Computed values

According to transition-state theory on optB88-vdW//r2SCAN+rVV10 (no better than guessing on published processes), the initial uptake of dichlorobis(cyclopentadienyl)hafnium after the inhibitor acetic acid (100 Pa; a layer with a one-molecule gap in each cell wherever it stays) on W(110) (bare) against a-Si₃N₄ terminated by NH₂ at 4.3 per nm² and NH at 4.3 per nm² (gas-phase precursor at a pressure of 10 Pa) (remark: r2SCAN+rVV10 missed its lab check on sticking probabilities; first steps on ideal surfaces, not a film's selectivity; one patch of a glass that a learned potential made; the limits are for a further step that takes 1 s or no time; the reference surface relaxed to a lower form; the slab has a lower form; this approach missed its lab check on selectivity; uptake on Si3N4 may be too low; uptake on W(110) is rough) has a minimum log10 ratio of the uptake rate on W(110) to that on Si₃N₄ at 150 °C of -23.3, a minimum log10 ratio of the uptake rate on W(110) to that on Si₃N₄ at 250 °C of -1.0, a minimum log10 ratio of the uptake rate on W(110) to that on Si₃N₄ at 350 °C of -0.8, an upper estimate of log10 of the uptake rate on W(110) relative to Si₃N₄ at 150 °C of 5.8, an upper estimate of log10 of the uptake rate on W(110) relative to Si₃N₄ at 250 °C of 4.8 and an upper estimate of log10 of the uptake rate on W(110) relative to Si₃N₄ at 350 °C of 4.2.